Calculated properties

| Crystal | Space group | System | Theory | Remark | Result |
|---|---|---|---|---|---|
| HfZrSe3Te | Pm | - | PBE+D3(BJ) | doubtful | DOS within ~0.2 eV of EF 0.146 states/eV per atom |
| monoclinic NbMoS₄ | #8 | nanosheet, 1 layer | PBE+D3(BJ) | - | DOS within ~0.2 eV of EF 0.489 states/eV per atom |
| orthorhombic Mg₂Bi | #38 | (010) facet, 7.1 Å film | PBEsol | - | DOS within ~0.2 eV of EF 0.479 states/eV per atom |
| hexagonal close-packed La | - | - | WC | - | DOS within ~0.2 eV of EF 1.838 states/eV per atom; avg. Fermi velocity vF 3.569 10⁵ m/s |
| Mg4PdZn | C2/m | - | PBEsol | - | DOS within ~0.2 eV of EF 0.272 states/eV per atom |
| TaNbN2 | Imm2 | (100) surface, 8.9 Å film | rev-vdW-DF2 | - | DOS within ~0.2 eV of EF 0.535 states/eV per atom |
| face-centered cubic Co | - | (111) facet, 10.2 Å film | PBE | - | DOS within ~0.2 eV of EF 1.123 states/eV per atom; spin polarisation in the vicinity of the Fermi level -72.71 %; largest single-site spin moment (m_max) 1.795 Bohr magnetons |
| orthorhombic Ni₂GaAs | #26 | (010) facet, 17.4 Å film | PBE | doubtful | DOS within ~0.2 eV of EF 0.402 states/eV per atom |
| WRuO4 | Cmmm | (100) surface, 6.8 Å film | PBEsol | - | DOS within ~0.2 eV of EF 0.683 states/eV per atom |
| BVCGe | R3m | sheet, 1 layer | PBE+D3(BJ) | - | DOS within ~0.2 eV of EF 0.411 states/eV per atom |
| orthorhombic MnCoPdNi | #25 | (110) facet, 8.5 Å film | revPBE | - | DOS within ~0.2 eV of EF 0.884 states/eV per atom; spin polarisation in the vicinity of the Fermi level -60.85 %; largest single-site spin moment (m_max) 3.990 Bohr magnetons |
| tetragonal CuBiOTe | #129 | - | PBE | doubtful | DOS within ~0.2 eV of EF 0.093 states/eV per atom |
| CoNiSi4 | P4/mmm | - | BLYP | - | DOS within ~0.2 eV of EF 0.187 states/eV per atom |
| zinc-blende NbN | - | (110) facet, 11.8 Å film | LDA | - | DOS within ~0.2 eV of EF 0.546 states/eV per atom |
| rock-salt InP | Fm-3m | (110) surface, 3.9 Å film | PBEsol | - | DOS within ~0.2 eV of EF 0.287 states/eV per atom |
| D019 MgCd₃ | - | - | r²SCAN | - | DOS within ~0.2 eV of EF 0.296 states/eV per atom |
| tetragonal WMoGe₂Si₂ | #99 | - | PBEsol | - | DOS within ~0.2 eV of EF 0.161 states/eV per atom |
| CoNiAs2 | P-3m1 | (11-20) surface, 3.6 Å film | vdW-DF-C09 | - | DOS within ~0.2 eV of EF 0.548 states/eV per atom |
| rhombohedral TiNbCN | #160 | (112̄0) facet, 6.2 Å film | PBE | doubtful | DOS within ~0.2 eV of EF 0.475 states/eV per atom |
| ZrB₂ | - | (112̄0) surface slab, about 8 Å thick | PBEsol | - | DOS within ~0.2 eV of EF 0.439 states/eV per atom |
| CsCl-type RuSi | Pm-3m | (110) surface, 8.3 Å film | PW91 | - | DOS within ~0.2 eV of EF 0.423 states/eV per atom |
| rhombohedral Zr₃N₂ | #167 | - | PBEsol | - | DOS within ~0.2 eV of EF 0.408 states/eV per atom |
| trigonal Re₂Cr | #164 | (0001) facet, 19.7 Å film | PBEsol | doubtful | DOS within ~0.2 eV of EF 1.087 states/eV per atom |
| orthorhombic Ni₂SiGe | #26 | (110) facet, 8.7 Å film | rev-vdW-DF2 | - | DOS within ~0.2 eV of EF 0.372 states/eV per atom |
| orthorhombic WMo | #74 | (001) facet, 8.9 Å film | r²SCAN | - | DOS within ~0.2 eV of EF 0.781 states/eV per atom |
| trigonal Si₂CGe | #156 | - | PW91 | - | DOS within ~0.2 eV of EF 0.244 states/eV per atom |
| hexagonal SrAlSi | #187 | (112̄0) facet, 8.5 Å film | r²SCAN | - | DOS within ~0.2 eV of EF 0.432 states/eV per atom |
| monoclinic TaMoSe₄ | #12 | nanosheet, 1 layer | PBE+D3(BJ) | - | DOS within ~0.2 eV of EF 0.613 states/eV per atom |
| tetragonal RuNiAl₃ | #107 | (100) facet, 7.6 Å film | PBEsol | - | DOS within ~0.2 eV of EF 0.512 states/eV per atom |
| HfNi2Sb | P63/mmc | - | PBEsol | - | DOS within ~0.2 eV of EF 0.692 states/eV per atom |
| monoclinic Hf₂P₃I₃ | #6 | nanosheet, 1 layer | PBE | doubtful: differences from other cells or methods may come from unequal k-meshes, smearings or other settings | DOS within ~0.2 eV of EF 0.230 states/eV per atom |
| orthorhombic TiSi | #65 | - | PBEsol | - | DOS within ~0.2 eV of EF 0.565 states/eV per atom; avg. Fermi velocity vF 4.448 10⁵ m/s |